Computed values

rhombohedral WCa3O6 (R-3), biaxial ε_∥ = -2%, (0001) plane by HSE06@PBE => computed smallest direct gap 5.303 eV